Simulation summary

a-In–Ga–Zn–O with cation ratio In:Ga:Zn = 1:3:2, O atom (bonded to 1 In and 2 Ga; 3.30 Å from the defect) at an O vacancy holding one H (charge +1; as H on metal; the missing O was bonded to 2 In, 1 Ga and 1 Zn; nearest metals Ga at 1.7 Å, In at 2.1 Å, In at 2.6 Å, Zn at 2.6 Å and Ga at 3.7 Å) by r2SCAN (remark: not checked against measurements; a learned potential made the glass; without the cell's charged background, about 0.2 eV higher per unit of positive charge; with the core hole its sign may differ) -> initial-state O 1s binding-energy shift (relative to its element's mean in the defect-free film) -0.25 eV, initial-state O 1s binding-energy shift (relative to the same atom without the defect) 0.08 eV
beta-Ga2O3 (C2/m), N on O's site next to a vacancy of O, charge -1, on the O site with 3 Ga at 1.84 to 1.94 Å and the O site with 4 Ga at 1.87 to 2.07 Å by r2SCAN (remark: such values missed their lab check, which had only other elements) -> initial-state Ga 2p binding-energy shift from the perfect crystal (one atom 1.4 Å from the defect's centre) -0.20 eV, initial-state Ga 2p binding-energy shift from the perfect crystal (one atom 2.2 Å from the defect's centre) -0.25 eV, initial-state Ga 2p binding-energy shift from the perfect crystal (one atom 2.3 Å from the defect's centre) -0.63 eV, initial-state Ga 2p binding-energy shift from the perfect crystal (one atom 2.5 Å from the defect's centre) -0.61 eV, initial-state Ga 2p binding-energy shift from the perfect crystal (one atom 2.9 Å from the defect's centre) -0.21 eV, initial-state Ga 2p binding-energy shift from the perfect crystal (one atom 3.2 Å from the defect's centre) -0.49 eV
gaseous Mo(C15H22)(CO)3 (C15H22 has SMILES Cc1ccc2c(c1)C(C)(C)CCCC2C), from the crystal with space group P212121, 4 formula units per primitive cell, hypothetical packing copied from the Cr analogue by rev-vdW-DF2 -> dipole moment 7.55 D, mean Mo-C bond length 2.238 Å
a-Si3N4 slab terminated by NH2 (4.3 nm⁻²) and NH (4.3 nm⁻²), TiCl4 adsorbed on a full inhibitor layer of acetic acid (bound by AcOH + NH2* → C2H3O2* + NH3; 4.3 per nm²), 1.16 nm² cell by transition-state theory on optB88-vdW//r²SCAN+rVV10 (remark: not checked against measurements; one patch of a glass that a learned potential made; the slab has a lower form; with estimated vibrations) -> Arrhenius activation energy of molecular desorption (250 °C) 1.07 eV, log10 of the rate constant of molecular desorption in s⁻¹ (150 °C) 4.8, log10 of the rate constant of molecular desorption in s⁻¹ (250 °C) 7.3, log10 of the rate constant of molecular desorption in s⁻¹ (350 °C) 8.9
amorphous Ga-Zn-O with Ga:Zn = 1:5, O atom (bonded to 4 Zn; 2.76 Å from the defect) at an O vacancy holding two H (charge 0; as two H on metals; the missing O was bonded to 2 Ga and 1 Zn; nearest metals Ga at 1.7 Å, Zn at 1.9 Å, Ga at 2.9 Å, Zn at 3.4 Å and Zn at 3.6 Å) by r2SCAN (remark: not checked against measurements; a learned potential made the glass; includes a lasting rearrangement of the glass; with the core hole its sign may differ) -> initial-state O 1s binding-energy shift (relative to its element's mean in the defect-free film) -0.36 eV, initial-state O 1s binding-energy shift (relative to the same atom without the defect) -0.38 eV
freestanding (010)-oriented HfO2 thin film 6 cation layers thick, cut from the ferroelectric orthorhombic Pca2_1 phase, polar axis c, with 1 × (O replaced by 2 Cl) on each face per 26 Å² cell by one-shot HSE06 on r²SCAN+rVV10 orbitals and geometries (remark: not checked against measurements; the k-mesh can miss a band edge) -> ionisation energy (mean of both faces) 8.35 eV, electron affinity (mean of both faces) 3.63 eV, computed band gap (counting any surface states) 4.72 eV
reaction GaH(AsH3)(g) + e⁻ → GaH⁻(g) + AsH3⁺(g) + e⁻ by r²SCAN-D4//ωB97X-D3(BJ) (remark: not checked against measurements) -> thermochemical threshold energy at 0 K 9.66 eV
reaction Ni(tmeda)Cl2* + H* → Ni(tmeda)Cl* + HCl* on Ni-terminated δ-Ni2Si(100) (axes b < a < c), tmeda: tetramethylethylenediamine by r²SCAN+rVV10//rev-vdW-DF2 (remark: this method puts whole depositions too far uphill) -> reaction energy (each species adsorbed separately) -0.28 eV